First-principles data

[r2SCAN] Ni7B3 (P63mc), Be_i center (remark: with one B atom pushed out of its site): relaxation volume of one Be interstitial = 9.0 Å^3
[r2SCAN] Fe3Ni6Ga (P21/m): total magnetic moment per atom = 1.2 μB/atom
[r2SCAN+rVV10] ScZr2Sb (P42/mmc), (201) surface: work function = 3.8 eV
[r2SCAN] FeCo4Ga (C2/m), (310) facet: E_surf = 2.1 J/m^2
[r2SCAN] Ba8Bi4O17 (Cm): hole polaron level above the VBM = 1.10 eV, self-trapped hole (STH) binding energy = 0.046 eV
[r2SCAN] TiV2O7 (Pa-3) (remark: no self-trapped carrier was found): E_ST (electron) = 0.00 eV
[HSE06] Sr16Sc31InO64 (Cm): theoretical E_g (with SOC) = 4.51 eV
[r2SCAN] Ti2V4O9 (P-3c1), (01-11) facet: E_surf = 1.7 J/m^2
[r2SCAN with spin-orbit coupling] Zn4TeSe3 (R3m): r²SCAN spin-splitting energy ΔE at the VBM = 0.000 meV, linear-in-k spin-splitting parameter of the valence band edge from r²SCAN = 0.00 eV Å, Rashba contribution to the spin texture at the valence band edge (r2SCAN) = 0.00 %, CBM spin splitting (r2SCAN) = 0.000 meV, linear-in-k spin-splitting parameter of the conduction band edge from r²SCAN = 0.08 eV Å
[r2SCAN] Zn2Si2Sb3P (C2): bulk modulus B = 64 GPa
[r2SCAN] Sc4CoPt3 (Pmmm): density ρ = 9.91 g/cm3, E_hull (compound itself excluded from the hull) = 8 meV/atom, atomisation energy per atom = 5.82 eV/atom, density of states at the Fermi energy = 0.31 per eV per atom
[r2SCAN+U] Mg3V2O8 (Cmce): total magnetic moment per atom = 0.0 μB/atom
[r2SCAN+rVV10] Mg4TeSe3 (R-3m): total magnetic moment per atom = 0.0 μB/atom
[r2SCAN+rVV10] MgSnN2 (Pna21), neutral N vacancy (remark: unsure): vacancy-induced Δμ_tot = 0.00 μ_B
[r2SCAN] TiTaN (Cmmm): total magnetic moment per atom = 0.0 μB/atom
[r2SCAN] Bi3(TeO6)(BO3) (P63): shear modulus of elasticity = 37 GPa, Young's modulus = 95 GPa
[r2SCAN] Zr23TaN12 (Pmm2): density ρ = 7.06 g/cm3, E_hull (compound itself excluded from the hull) = 14 meV/atom, atomisation energy per atom = 6.81 eV/atom, density of states at the Fermi energy = 0.42 per eV per atom
[r2SCAN+D4] AlC4N2H4Br3 (C2/c), (112) facet: E_surf = 0.2 J/m^2
[r2SCAN] ZnTi6N4 (Cmcm), He_i center: He–host binding energy for a single guest atom = -3.38 eV, relaxation volume of one He interstitial = 3.6 Å^3, ΔM_tot of the cell on adding one He atom = 0.00 μ_B
[r2SCAN, against HSE06's band edges] Cu2GeO3 (Cc), Cl_i center: E_A − E_V = 0.54 eV, energy separation between the deepest defect level and the nearest band edge = 0.54 eV
[r2SCAN] 413 MAX phase AlTi4N3: shear modulus of elasticity = 164 GPa, Young's modulus = 391 GPa; vs experimental value: shear modulus 127 GPa (polycrystal, under 1 vol% TiN), Young's modulus 310 GPa (polycrystal, under 1 vol% TiN)
[r2SCAN] Cd2AuAlS4 (Fmm2): shallow-acceptor binding energy (hydrogenic effective-mass model) = 214.5 meV, effective acceptor Bohr radius a_A = 3.8 Å, ionisation energy of a hydrogen-like donor = 45.9 meV, donor Bohr radius = 16.7 Å, static dielectric constant for point-charge screening = 9.5
[r2SCAN+rVV10] Ba2HfS4 (I4/mmm): bulk modulus B = 64 GPa
[r2SCAN] TlTbTe4 (P4/nbm): density ρ = 7.14 g/cm3, E_hull (compound itself excluded from the hull) = 11 meV/atom
[HSE06] Sr3P4 (Fdd2): theoretical bandgap = 1.5 eV
[r2SCAN] HfZr2O (Pnna), (113) facet: work function = 3.7 eV
[r2SCAN+rVV10] Tl3BiCl6 (P42/m): density ρ = 5.92 g/cm3, E_hull (compound itself excluded from the hull) = 11 meV/atom, atomisation energy per atom = 3.00 eV/atom
[r2SCAN] Nb4CuSi (P4/mcc): formation enthalpy = -0.3 eV/atom
[r2SCAN] L12 NbAl3: average volume per atom = 16 Å^3/atom
[r2SCAN] rhombohedral NaNbO3 (R3c), (01-15) facet: E_surf = 1.0 J/m^2
[HSE06] CaNbO4 (P-1): theoretical bandgap = 4.7 eV
[r2SCAN] La2Ru (Pnma): formation enthalpy = -0.3 eV/atom